Computed values

| Compound | Space group | Method | DOS within ~0.4 eV of EF [states/eV per atom] |
|---|---|---|---|
| hexagonal Zr2Al3C4 | P6_3/mmc | RPBE | 0.112 |